## beta-quartz SiO2
GLLB-SC results
remark: doubtful
harmonic average of the effective mass of holes over crystal directions: 5.269 m0

## LaLi3Al2 [P6/mmm]
LDA results
remark: doubtful: the cells may differ in a second way, such as a distortion that only some of them made, so their differences needn't come from the stated change
density of states within about 0.2 eV of the Fermi energy: 0.739 states/eV per atom

## ordered Hf0.75Ti0.25S2, free-standing 2D crystal, same cell size and shape as Hf3TiSe8
r2SCAN results
mean nearest-neighbour (NN) spacing: 2.527 angstrom
vertical distance between the top and bottom atoms: 2.803 angstrom
mean bond length between the S site and its 3 nearest neighbours: 2.549 angstrom

## CdAu2SiS3Te [#8]
MVS results
average electron effective mass: 0.45 m0

## SbSeBr [#156]
r2SCAN+D3(BJ) results
photon energy at which the absorption coefficient reaches 10 μm⁻¹: 2.022 eV
optical reflectance for 589 nm light: 36.42 %
refractive index n (λ = 589 nm): 3.962
589 nm extinction coefficient: 0.555
refractive index n (λ = 193 nm): 0.847
193 nm extinction coefficient: 1.738

## AlMn3B4 [#47]
PBEsol results
magnetization M: 0.26 Bohr magnetons per atom

## LuBaP2O8 [#164], (0001) plane strained biaxially by -2%
HSE03+SOC results
density of states within about 0.4 eV of the Fermi energy: 0.676 states/eV per atom
strain energy: 5.479 meV atom⁻¹
mean in-plane normal stress in the tension-positive convention: -2.858 GPa

## Ti5Mo4Al [P4/mmm]
MACE-MPA-0 (machine-learned potential) results
lowest optical phonon frequency at Γ (imaginary shown as negative): 21.71 cm⁻¹